Formula	Symmetry	Case	Theory	Theoretical band gap [eV]
Pb2MoTe2F26	P-1	-	HSE06 hybrid DFT	4.7
Cd3Se2S	No. 71	-	HSE06 with spin-orbit coupling	0.4
KNbO2	No. 194	-	r2SCANh	1.9
CuHgBe2InTe5	No. 1	-	r2SCAN meta-GGA	1.2
HfGe53	No. 216	-	r2SCANh	0.9
calcium ferrite-type CaAl2O4	Pnma	-	HSE06 hybrid DFT	6.8
KIrPtSiAs	No. 44	-	r2SCAN meta-GGA	0.0
LaAgBi22Al8O48	Pm	-	r2SCANh	1.6
Ba15SrThSn15O48	P1	-	B3LYP	3.0
In2V3Cl8	No. 186	-	HSE06 hybrid DFT	2.7
Sc2Hf3Co3Cu2Sn2Sb3	No. 44	-	r2SCANh	0.9
La8PdTa6TeO32	No. 1	-	r2SCANh	2.3
NaGaF4	No. 62	no spin	r2SCAN meta-GGA	6.2
ordered Sr0.5Ca0.5Ir2	No. 164	-	r2SCAN meta-GGA	0.0
YAgTe2	No. 113	-	DD-RSH-CAM with spin-orbit coupling	1.5
BiMgSbO6	No. 150	-	HSE06 hybrid DFT	1.9
Zr3TeO8	No. 2	-	G0W0 with spin-orbit coupling	4.6
K2MgSn	No. 63	-	HSE06 hybrid DFT	0.2
FeCo2Si6	P-3m1	-	r2SCAN meta-GGA	0.0
Ba24N7HF24	Cm	-	r2SCANh	0.7
Hg(NO3)2	No. 205	-	HSE06 hybrid DFT	3.8
HfTa2O7	No. 52	-	HSE06 hybrid DFT	4.5
Ti2Mo4In	No. 62	-	r2SCAN meta-GGA	0.0
BiAsS4	No. 4	-	HSE06 hybrid DFT	2.2